Computed values

DFT (r2SCAN) gives LaMn4B4 (P2/c, monoclinic) a Drude plasma energy ħΩ_p of 1.58 eV, a root mean square (RMS) electron velocity on the Fermi surface of 1.50 ×10⁵ m/s, a product of resistivity and mean free path of 32.2 ×10⁻¹⁶ Ω m², a minimum plasma frequency of 1.50 eV, a largest principal value of ω_p of 1.66 eV and a figure of merit ρλ along the optimal transport axis of 31.1 ×10⁻¹⁶ Ω m². DFT (r2SCAN) gives CaAu3Ga4 (P4/mmm, tetragonal) a Drude plasma energy ħΩ_p of 6.35 eV, a root mean square (RMS) electron velocity on the Fermi surface of 9.46 ×10⁵ m/s, a product of resistivity and mean free path of 11.9 ×10⁻¹⁶ Ω m², a minimum plasma frequency of 5.06 eV, a largest principal value of ω_p of 6.91 eV and a figure of merit ρλ along the optimal transport axis of 10.1 ×10⁻¹⁶ Ω m². DFT (r2SCAN) gives SrCaLa2Co (P4/mmm, tetragonal) a Drude plasma energy ħΩ_p of 2.74 eV, a root mean square (RMS) electron velocity on the Fermi surface of 3.28 ×10⁵ m/s, a product of resistivity and mean free path of 23.2 ×10⁻¹⁶ Ω m², a minimum plasma frequency of 2.70 eV, a largest principal value of ω_p of 2.75 eV and a figure of merit ρλ along the optimal transport axis of 22.9 ×10⁻¹⁶ Ω m². DFT (r2SCAN) predicts that LaMgIrIn3 (Pmma, orthorhombic) has a Drude plasma energy ħΩ_p of 3.49 eV, a root mean square (RMS) electron velocity on the Fermi surface of 4.99 ×10⁵ m/s, a product of resistivity and mean free path of 21.8 ×10⁻¹⁶ Ω m², a minimum plasma frequency of 3.37 eV, a largest principal value of ω_p of 3.66 eV and a figure of merit ρλ along the optimal transport axis of 20.5 ×10⁻¹⁶ Ω m². r²SCAN+rVV10 predicts that La6NiRu2Cl3 (C2/m, monoclinic) has a Drude plasma energy ħΩ_p of 2.61 eV, a root mean square (RMS) electron velocity on the Fermi surface of 4.55 ×10⁵ m/s, a product of resistivity and mean free path of 34.2 ×10⁻¹⁶ Ω m², a minimum plasma frequency of 0.72 eV, a largest principal value of ω_p of 3.16 eV and a figure of merit ρλ along the optimal transport axis of 23.4 ×10⁻¹⁶ Ω m². r²SCAN+rVV10 gives Ba3NSe (C2/c, monoclinic) a Drude plasma energy ħΩ_p of 0.20 eV, a root mean square (RMS) electron velocity on the Fermi surface of 1.54 ×10⁵ m/s, a minimum plasma frequency of 0.12 eV and a largest principal value of ω_p of 0.27 eV. DFT (r2SCAN) gives La2YCu2 (P4/mbm, tetragonal) a Drude plasma energy ħΩ_p of 2.92 eV, a root mean square (RMS) electron velocity on the Fermi surface of 2.98 ×10⁵ m/s, a product of resistivity and mean free path of 18.3 ×10⁻¹⁶ Ω m², a minimum plasma frequency of 2.89 eV, a largest principal value of ω_p of 2.94 eV and a figure of merit ρλ along the optimal transport axis of 17.7 ×10⁻¹⁶ Ω m². DFT (r2SCAN) predicts that Ti6FeZn (I4/mmm, tetragonal) has a Drude plasma energy ħΩ_p of 2.98 eV, a root mean square (RMS) electron velocity on the Fermi surface of 2.24 ×10⁵ m/s, a product of resistivity and mean free path of 13.8 ×10⁻¹⁶ Ω m², a minimum plasma frequency of 2.20 eV, a largest principal value of ω_p of 3.31 eV and a figure of merit ρλ along the optimal transport axis of 11.7 ×10⁻¹⁶ Ω m². DFT (r2SCAN) gives Rh3B (Imm2, orthorhombic) a Drude plasma energy ħΩ_p of 5.19 eV, a root mean square (RMS) electron velocity on the Fermi surface of 3.36 ×10⁵ m/s, a product of resistivity and mean free path of 6.96 ×10⁻¹⁶ Ω m², a minimum plasma frequency of 4.14 eV, a largest principal value of ω_p of 6.47 eV and a figure of merit ρλ along the optimal transport axis of 5.15 ×10⁻¹⁶ Ω m². DFT (r2SCAN) gives MgVSn4 (I4/mcm, tetragonal) a Drude plasma energy ħΩ_p of 4.39 eV, a root mean square (RMS) electron velocity on the Fermi surface of 6.53 ×10⁵ m/s, a product of resistivity and mean free path of 17.8 ×10⁻¹⁶ Ω m², a minimum plasma frequency of 3.81 eV, a largest principal value of ω_p of 5.37 eV and a figure of merit ρλ along the optimal transport axis of 13.0 ×10⁻¹⁶ Ω m². DFT (r2SCAN) gives RhIrPt6 (P4/mmm, tetragonal) a Drude plasma energy ħΩ_p of 7.09 eV, a root mean square (RMS) electron velocity on the Fermi surface of 4.31 ×10⁵ m/s, a product of resistivity and mean free path of 4.64 ×10⁻¹⁶ Ω m², a minimum plasma frequency of 6.64 eV, a largest principal value of ω_p of 7.31 eV and a figure of merit ρλ along the optimal transport axis of 4.44 ×10⁻¹⁶ Ω m². DFT (r2SCAN) predicts that Eu2MgVO6 (C2/m, monoclinic) has a Drude plasma energy ħΩ_p of 0.65 eV, a root mean square (RMS) electron velocity on the Fermi surface of 0.39 ×10⁵ m/s, a product of resistivity and mean free path of 47.3 ×10⁻¹⁶ Ω m², a minimum plasma frequency of 0.49 eV, a largest principal value of ω_p of 0.84 eV and a figure of merit ρλ along the optimal transport axis of 30.8 ×10⁻¹⁶ Ω m². DFT (r2SCAN) predicts that La4Ru2Ag3 (C2/c, monoclinic) has a Drude plasma energy ħΩ_p of 1.92 eV, a root mean square (RMS) electron velocity on the Fermi surface of 2.15 ×10⁵ m/s, a product of resistivity and mean free path of 31.5 ×10⁻¹⁶ Ω m², a minimum plasma frequency of 1.65 eV, a largest principal value of ω_p of 2.15 eV and a figure of merit ρλ along the optimal transport axis of 26.0 ×10⁻¹⁶ Ω m². r²SCAN+rVV10 predicts that Sr2RhGe (R3m) has a Drude plasma energy ħΩ_p of 4.09 eV, a root mean square (RMS) electron velocity on the Fermi surface of 5.30 ×10⁵ m/s, a product of resistivity and mean free path of 16.4 ×10⁻¹⁶ Ω m², a minimum plasma frequency of 2.19 eV, a largest principal value of ω_p of 4.76 eV and a figure of merit ρλ along the optimal transport axis of 12.5 ×10⁻¹⁶ Ω m². DFT (r2SCAN) gives Ta3Co8Al (P3m1) a Drude plasma energy ħΩ_p of 2.20 eV, a root mean square (RMS) electron velocity on the Fermi surface of 1.47 ×10⁵ m/s, a product of resistivity and mean free path of 16.0 ×10⁻¹⁶ Ω m², a minimum plasma frequency of 2.15 eV, a largest principal value of ω_p of 2.22 eV and a figure of merit ρλ along the optimal transport axis of 15.8 ×10⁻¹⁶ Ω m². DFT (r2SCAN) predicts that MnNiZn (Imm2, orthorhombic) has a Drude plasma energy ħΩ_p of 6.14 eV, a root mean square (RMS) electron velocity on the Fermi surface of 7.46 ×10⁵ m/s, a product of resistivity and mean free path of 11.1 ×10⁻¹⁶ Ω m², a minimum plasma frequency of 5.73 eV, a largest principal value of ω_p of 6.70 eV and a figure of merit ρλ along the optimal transport axis of 7.75 ×10⁻¹⁶ Ω m².